DFT results

crystal, space group, case, functional, density of electronic states g(E) within roughly 0.2 eV on either side of the Fermi level [states/eV per atom]
monoclinic Sn2Au3Ni3, Pm, -, r²SCAN, 0.496
orthorhombic Al2CuIr, Cmme, "ε_[010] = -0.8%, uniaxial", rMS-RPBEl, 0.082
trigonal Bi2K2RbHg3, P3m1, -, HSE06, 0.257
Sc2Bi2TeSe, P4mm, +2% biaxial strain in the (100) plane, MS1, 0.122